Computed values

[DFT-PBEsol] K2Ca2BiAs (P4mm), +0.75% biaxial strain parallel to (001): lowest optical phonon frequency at Γ (imaginary shown as negative) = 41.92 cm⁻¹
[DFT-r2SCAN] CaYC4 (Cmmm), uniaxially strained by +2% along [001]: lowest optical phonon frequency at Γ (imaginary shown as negative) = 99.04 cm⁻¹
[PET-OMat-S (machine-learned potential)] Sc2ZnAl3 (R-3m), -0.75% biaxial strain in the (0001) plane: lowest optical phonon frequency at Γ (imaginary shown as negative) = 121.6 cm⁻¹
[DFT-HSE06] Cu2Sb-type MnAlGe (P4/nmm), at 10 GPa (remark: doubtful): lowest optical phonon frequency at Γ (imaginary shown as negative) = 120.0 cm⁻¹